DFT results

Formula	Symmetry	System	Theory	Result
BC₇K	P-6m2	temperature: 300	Boltzmann equation in PET-MAD (on a structure that the potential relaxed and DFT didn't)	phonon mean free path at 50% cumulative lattice thermal conductivity at 300 K (BTE, machine-learning potential) 34.5 nm
BiCFO₃	P-6m2	-	r²SCAN	ΔH_f -1.66 eV per atom
P₂RbRh₂	P4/mmm	-	r²SCAN+rVV10	cell volume per atom 19.9 Å³/atom
BNa₃P₂	R-3c	-	r²SCAN+rVV10	mean refractive index change per unit pressure 16.86 10⁻³ per GPa; highest photoelastic stress coefficient 41.78 per TPa; max. AOFM for longitudinal acoustic waves 24.96 10⁻¹⁵ s³/kg; highest value of the Brillouin figure n⁷p²/(ρv) 1234 10⁻⁹ m² s/kg
Ba₂IrN₂Pt	P4/mmm	-	r²SCAN	cell volume per atom 21.6 Å³/atom
InZrTe2	P-6m2	-	r²SCAN	density 6.51 g/cm3; cohesive energy per atom 3.87 eV per atom; density of states at the Fermi energy 0.299 per eV per atom
Ti2Nb4ReBi	Pmmm	-	r²SCAN	density 10.02 g/cm3; decomposition energy (negative if stable) 104 meV per atom; cohesive energy per atom 5.72 eV per atom; density of states at the Fermi energy 0.72 per eV per atom
SbC₂H₂I₃	R-3m	-	r²SCAN+D4	magnetic moment 0.00 μ_B/atom